With DFT-r2SCAN, we obtain for monoclinic Ag1 Au1 Ba2 Sb2 in Pc, monoclinic a mean bond length at the Ag site for 3-fold coordination of 2.771 Å and a mean bond length at the Au site for 3-fold coordination of 2.763 Å.
Calculations on monoclinic Ag1 As1 Au1 Ba2 P1 in Cm, monoclinic with DFT-r2SCAN yield a mean bond length at the Ag site for 3-fold coordination of 2.623 Å and a mean bond length at the Au site for 3-fold coordination of 2.613 Å.